GeHo2Rh3 in R-3m, rhombohedral
functional: DFT-r2SCAN
charge-current spin polarization Pj (majority spin positive): 0.00 %
lowest plasma frequency ωp along any direction: 3.51 eV
plasma frequency maximized over polarization directions: 5.87 eV
resistivity–MFP product: 13.4 10⁻¹⁶ Ω m²
resistivity–mean free path product along the most favorable axis: 7.9 10⁻¹⁶ Ω m²
ρλ figure of merit along the least favorable axis: 20.5 10⁻¹⁶ Ω m²

Te2Y in P4/nmm, tetragonal
functional: DFT-r2SCAN
charge-current spin polarization Pj (majority spin positive): 0.00 %
lowest plasma frequency ωp along any direction: 0.26 eV
plasma frequency maximized over polarization directions: 6.02 eV
resistivity–MFP product: 27.6 10⁻¹⁶ Ω m²
resistivity–mean free path product along the most favorable axis: 18.4 10⁻¹⁶ Ω m²
root-mean-square Fermi speed ⟨v_F²⟩^(1/2): 13.37 10⁵ m/s

Y3Te2Se2 in Cmmm
functional: r2SCAN+rVV10
charge-current spin polarization Pj (majority spin positive): 0.00 %
root-mean-square Fermi speed ⟨v_F²⟩^(1/2): 6.73 10⁵ m/s
lowest plasma frequency ωp along any direction: 2.96 eV
resistivity–MFP product: 30.4 10⁻¹⁶ Ω m²
resistivity–mean free path product along the most favorable axis: 27.4 10⁻¹⁶ Ω m²
ρλ figure of merit along the least favorable axis: 35.4 10⁻¹⁶ Ω m²

L12 scandium trialuminide
functional: DFT-r2SCAN
charge-current spin polarization Pj (majority spin positive): 0.00 %
lowest plasma frequency ωp along any direction: 5.94 eV
plasma frequency maximized over polarization directions: 5.94 eV
resistivity–MFP product: 13.2 10⁻¹⁶ Ω m²
resistivity–mean free path product along the most favorable axis: 13.2 10⁻¹⁶ Ω m²
ρλ figure of merit along the least favorable axis: 13.2 10⁻¹⁶ Ω m²

O6Sr2TaTi in Fm-3m, cubic
functional: r2SCAN+rVV10
charge-current spin polarization Pj (majority spin positive): 0.00 %
root-mean-square Fermi speed ⟨v_F²⟩^(1/2): 5.27 10⁵ m/s
lowest plasma frequency ωp along any direction: 3.58 eV
resistivity–MFP product: 20.2 10⁻¹⁶ Ω m²
resistivity–mean free path product along the most favorable axis: 20.2 10⁻¹⁶ Ω m²
ρλ figure of merit along the least favorable axis: 20.2 10⁻¹⁶ Ω m²

Ru6ThY2 in C2/c, monoclinic
functional: DFT-r2SCAN
charge-current spin polarization Pj (majority spin positive): 0.00 %
lowest plasma frequency ωp along any direction: 2.70 eV
plasma frequency maximized over polarization directions: 3.95 eV
resistivity–MFP product: 14.7 10⁻¹⁶ Ω m²
resistivity–mean free path product along the most favorable axis: 9.4 10⁻¹⁶ Ω m²
ρλ figure of merit along the least favorable axis: 21.4 10⁻¹⁶ Ω m²

CuMgSi in P63/mmc, hexagonal
functional: DFT-r2SCAN
charge-current spin polarization Pj (majority spin positive): 0.00 %
lowest plasma frequency ωp along any direction: 6.12 eV
plasma frequency maximized over polarization directions: 9.63 eV
resistivity–MFP product: 9.7 10⁻¹⁶ Ω m²
resistivity–mean free path product along the most favorable axis: 6.5 10⁻¹⁶ Ω m²
ρλ figure of merit along the least favorable axis: 13.0 10⁻¹⁶ Ω m²

Cu2Si in Fm-3m, cubic
functional: DFT-r2SCAN
charge-current spin polarization Pj (majority spin positive): 0.00 %
lowest plasma frequency ωp along any direction: 9.22 eV
plasma frequency maximized over polarization directions: 9.22 eV
resistivity–MFP product: 6.5 10⁻¹⁶ Ω m²
resistivity–mean free path product along the most favorable axis: 6.5 10⁻¹⁶ Ω m²
ρλ figure of merit along the least favorable axis: 6.5 10⁻¹⁶ Ω m²

CoGeV in Pnma, orthorhombic
functional: DFT-r2SCAN
charge-current spin polarization Pj (majority spin positive): 0.00 %
lowest plasma frequency ωp along any direction: 0.44 eV
plasma frequency maximized over polarization directions: 0.78 eV
resistivity–MFP product: 143.5 10⁻¹⁶ Ω m²
resistivity–mean free path product along the most favorable axis: 111.6 10⁻¹⁶ Ω m²
ρλ figure of merit along the least favorable axis: 233.9 10⁻¹⁶ Ω m²

LiAu2Ge in Fm-3m
functional: DFT-r2SCAN
charge-current spin polarization Pj (majority spin positive): 0.00 %
lowest plasma frequency ωp along any direction: 5.60 eV
plasma frequency maximized over polarization directions: 5.60 eV
resistivity–MFP product: 15.7 10⁻¹⁶ Ω m²
resistivity–mean free path product along the most favorable axis: 15.7 10⁻¹⁶ Ω m²
ρλ figure of merit along the least favorable axis: 15.7 10⁻¹⁶ Ω m²

S7Tb5 in C2/m, monoclinic
functional: r2SCAN+rVV10
charge-current spin polarization Pj (majority spin positive): 0.00 %
root-mean-square Fermi speed ⟨v_F²⟩^(1/2): 6.25 10⁵ m/s
lowest plasma frequency ωp along any direction: 0.99 eV
resistivity–MFP product: 64.1 10⁻¹⁶ Ω m²
resistivity–mean free path product along the most favorable axis: 28.8 10⁻¹⁶ Ω m²
ρλ figure of merit along the least favorable axis: 279.0 10⁻¹⁶ Ω m²

TlBi in P4/mmm
functional: r2SCAN+rVV10
charge-current spin polarization Pj (majority spin positive): 0.00 %
root-mean-square Fermi speed ⟨v_F²⟩^(1/2): 10.39 10⁵ m/s
lowest plasma frequency ωp along any direction: 5.50 eV
resistivity–MFP product: 12.1 10⁻¹⁶ Ω m²
resistivity–mean free path product along the most favorable axis: 10.6 10⁻¹⁶ Ω m²
ρλ figure of merit along the least favorable axis: 17.4 10⁻¹⁶ Ω m²

ReSi2 in I4/mmm
functional: DFT-r2SCAN
charge-current spin polarization Pj (majority spin positive): 0.00 %
lowest plasma frequency ωp along any direction: 5.37 eV
plasma frequency maximized over polarization directions: 8.18 eV
resistivity–MFP product: 9.0 10⁻¹⁶ Ω m²
resistivity–mean free path product along the most favorable axis: 6.1 10⁻¹⁶ Ω m²
ρλ figure of merit along the least favorable axis: 11.7 10⁻¹⁶ Ω m²

Sc2Ti in P6/mmm, hexagonal
functional: DFT-r2SCAN
charge-current spin polarization Pj (majority spin positive): 0.00 %
lowest plasma frequency ωp along any direction: 3.53 eV
plasma frequency maximized over polarization directions: 4.45 eV
resistivity–MFP product: 9.7 10⁻¹⁶ Ω m²
resistivity–mean free path product along the most favorable axis: 7.6 10⁻¹⁶ Ω m²
ρλ figure of merit along the least favorable axis: 11.2 10⁻¹⁶ Ω m²

As2HgSn2 in R-3m, rhombohedral
functional: r2SCAN+rVV10
charge-current spin polarization Pj (majority spin positive): 0.00 %
root-mean-square Fermi speed ⟨v_F²⟩^(1/2): 9.87 10⁵ m/s
lowest plasma frequency ωp along any direction: 4.32 eV
resistivity–MFP product: 17.9 10⁻¹⁶ Ω m²
resistivity–mean free path product along the most favorable axis: 15.7 10⁻¹⁶ Ω m²
ρλ figure of merit along the least favorable axis: 24.7 10⁻¹⁶ Ω m²

AlB4Mg in P6/mmm, hexagonal
functional: DFT-r2SCAN
charge-current spin polarization Pj (majority spin positive): 0.00 %
lowest plasma frequency ωp along any direction: 5.43 eV
plasma frequency maximized over polarization directions: 6.64 eV
resistivity–MFP product: 15.2 10⁻¹⁶ Ω m²
resistivity–mean free path product along the most favorable axis: 14.0 10⁻¹⁶ Ω m²
ρλ figure of merit along the least favorable axis: 18.4 10⁻¹⁶ Ω m²

ScZr in P-6m2, hexagonal
functional: DFT-r2SCAN
charge-current spin polarization Pj (majority spin positive): -22 %
lowest plasma frequency ωp along any direction: 3.20 eV
plasma frequency maximized over polarization directions: 3.38 eV
resistivity–MFP product: 14.0 10⁻¹⁶ Ω m²
resistivity–mean free path product along the most favorable axis: 13.7 10⁻¹⁶ Ω m²
ρλ figure of merit along the least favorable axis: 14.5 10⁻¹⁶ Ω m²

β″-Al3Mg
functional: DFT-r2SCAN
charge-current spin polarization Pj (majority spin positive): 0.00 %
lowest plasma frequency ωp along any direction: 9.84 eV
plasma frequency maximized over polarization directions: 9.84 eV
resistivity–MFP product: 7.2 10⁻¹⁶ Ω m²
resistivity–mean free path product along the most favorable axis: 7.2 10⁻¹⁶ Ω m²
ρλ figure of merit along the least favorable axis: 7.2 10⁻¹⁶ Ω m²

Bi5Nd3Sc in P63/mcm, hexagonal
functional: r2SCAN+rVV10
charge-current spin polarization Pj (majority spin positive): 0.00 %
root-mean-square Fermi speed ⟨v_F²⟩^(1/2): 7.16 10⁵ m/s
lowest plasma frequency ωp along any direction: 2.08 eV
resistivity–MFP product: 29.6 10⁻¹⁶ Ω m²
resistivity–mean free path product along the most favorable axis: 13.4 10⁻¹⁶ Ω m²
ρλ figure of merit along the least favorable axis: 73.9 10⁻¹⁶ Ω m²

Tb5BS4 in I4/m
functional: r2SCAN+rVV10
charge-current spin polarization Pj (majority spin positive): 0.00 %
root-mean-square Fermi speed ⟨v_F²⟩^(1/2): 7.33 10⁵ m/s
lowest plasma frequency ωp along any direction: 3.97 eV
resistivity–MFP product: 20.8 10⁻¹⁶ Ω m²
resistivity–mean free path product along the most favorable axis: 17.5 10⁻¹⁶ Ω m²
ρλ figure of merit along the least favorable axis: 22.9 10⁻¹⁶ Ω m²

AgZn3 in Pmmn, orthorhombic
functional: DFT-r2SCAN
charge-current spin polarization Pj (majority spin positive): 0.00 %
lowest plasma frequency ωp along any direction: 7.53 eV
plasma frequency maximized over polarization directions: 8.74 eV
resistivity–MFP product: 10.0 10⁻¹⁶ Ω m²
resistivity–mean free path product along the most favorable axis: 9.3 10⁻¹⁶ Ω m²
ρλ figure of merit along the least favorable axis: 11.2 10⁻¹⁶ Ω m²

Ba2HfO6Ta in Fm-3m, cubic
functional: DFT-r2SCAN
charge-current spin polarization Pj (majority spin positive): 0.00 %
lowest plasma frequency ωp along any direction: 3.59 eV
plasma frequency maximized over polarization directions: 3.59 eV
resistivity–MFP product: 21.7 10⁻¹⁶ Ω m²
resistivity–mean free path product along the most favorable axis: 21.7 10⁻¹⁶ Ω m²
ρλ figure of merit along the least favorable axis: 21.7 10⁻¹⁶ Ω m²

CsBa3Ca4 in P4/mmm
functional: DFT-r2SCAN
charge-current spin polarization Pj (majority spin positive): 11 %
lowest plasma frequency ωp along any direction: 1.20 eV
plasma frequency maximized over polarization directions: 1.78 eV
resistivity–MFP product: 57.9 10⁻¹⁶ Ω m²
resistivity–mean free path product along the most favorable axis: 47.3 10⁻¹⁶ Ω m²
ρλ figure of merit along the least favorable axis: 105.0 10⁻¹⁶ Ω m²

KTa2RuTe3 in Pm
functional: DFT-r2SCAN
charge-current spin polarization Pj (majority spin positive): 0.00 %
lowest plasma frequency ωp along any direction: 0.21 eV
maximum plasma frequency (r2SCAN): 1.19 eV
resistivity–MFP product: 180.1 10⁻¹⁶ Ω m²
resistivity–mean free path product along the most favorable axis: 68.2 10⁻¹⁶ Ω m²
root-mean-square Fermi speed ⟨v_F²⟩^(1/2): 1.73 10⁵ m/s